Simulation summary

DFT (PBEsol) gives the band of the N-H stretch of hydrogen-bonded NH2 bonded to two Si (the lower in wavenumber of 2 such; one mode per cell) at the reacting site before the step N-MoF5* + NH3 → N-MoF4(NH2)* + HF (earlier: MoF6 binds at N-H and loses F as HF; one surface proton had also moved) on β-Si3N4(0001) with 6.0 NH2/nm² and 6.0 NH/nm² (slab model with a cell area of 1.5 nm²) (remark: not checked against measurements; rough, from few k-points) an infrared intensity (per cell, summed over both in-plane directions) of 1700 km/mol. LAK on r2SCAN geometries predicts that a Ga atom (bonded to 4 O; 3.77 Å from the defect) (the higher in coupling of 2 such) at an O vacancy holding one H (charge -1; as H on metal; the missing O was bonded to 1 In and 2 Ga; nearest metals Ga at 1.4 Å, In at 1.9 Å, Ga at 2.1 Å, In at 3.4 Å and Ga at 3.5 Å) in amorphous In-Ga-Zn oxide (In:Ga:Zn = 1:4:1) (remark: such values missed their lab check; a learned potential made the glass; metals trap two of the electrons, and in HSE06 such forms are almost never as stable as charge +1) has a quadrupole coupling C_Q of ⁷¹Ga of 25.9 MHz. LDA on r2SCAN+rVV10 geometries gives a free-standing (110) film of 8 cation layers cut from monoclinic (P21/c) Hf0.5Zr0.5O2 (Hf and Zr in alternate planes, bare) (remark: not checked against measurements) a surface energy (mean of both faces) of 1.64 J/m2, an energy relative to the bulk monoclinic (P21/c) phase of 488.7 meV per cation, an energy of the crystal that it was cut from relative to the bulk monoclinic (P21/c) phase of 0.3 meV per cation and a magnitude of the difference between its faces' vacuum levels of 0.02 eV. DFT (r2SCAN) predicts that migration of the H interstitial in cubic hafnium carbide (No. 225) (at the top of the highest barrier on the 3D diffusion pathway, 4 C and 4 Hf neighboring H) (remark: rough, from a coarse k-mesh) has a relaxation volume of 1.5 Å³. RPBE on r2SCAN+rVV10 geometries predicts that one Al atom on free-standing graphene with a divacancy (remark: the same calculation in r2SCAN+rVV10 missed its lab check) has a binding energy (at its deepest site, against the free atom, positive if bound) of 4.13 eV, an energy relative to the free atom (at the transition state for passing through) of -1.33 eV, an energy relative to an adatom on the pristine sheet (at its deepest site) of -3.48 eV and an energy relative to an adatom on the pristine sheet (at the transition state for passing through) of -0.68 eV. r2SCAN+rVV10 with HSE06 band edges predicts that Ta on W's site in 2H-WSe2 (P63/mmc) (remark: a further charge may be stable; this method missed its lab check) has a highest stable charge of 0.00 e and a lowest stable charge of -1 e. PBE0-D3(BJ)//ωB97X-D3(BJ) gives gaseous GeHF3 (name: trifluorogermane) a vertical ionization energy of 13.94 eV. LC-ωPBE-D3(BJ)/SMD//B3LYP-D4 predicts that the aqueous oxidation of the Ge-Ge bond of GeH2F-GeH3 (a cluster model of germanium) by peracetic acid (3 further explicit waters, etchant at 1 mol/L, multistep oxidation) (remark: this method missed its lab check; the change with temperature is unreliable; ωB97M-V's barriers for Ge and SiGe are far above those from measured etch rates) has a log10 of the Eyring rate per bond in s⁻¹ (80 °C, 1 mol/L of etchant) of -10.5.